DFT results

DFT (PBE) run on SnCO4 [Cc, #9] finished: formation energy = -1.20 eV per atom